DFT results

Bi1 Ni1 O6 Sr2 [I4/m] by PBEsol+U (remark: without LO-TO splitting) => highest phonon wavenumber at q = 0 (without LO–TO splitting) 582 cm⁻¹
Cr1 Hf1 O6 V1 [P4₂nm] by r2SCAN+U (remark: has imaginary modes; without LO-TO splitting) => highest phonon wavenumber at q = 0 (without LO–TO splitting) 804 cm⁻¹
Ba3 Co1 O9 Ru2 [Cmcm] by r2SCAN+U (remark: without LO-TO splitting) => highest phonon wavenumber at q = 0 (without LO–TO splitting) 736 cm⁻¹
Y2ZnTiO6 [R3] by DFT-r2SCAN (remark: without LO-TO splitting) => highest phonon wavenumber at q = 0 (without LO–TO splitting) 691 cm⁻¹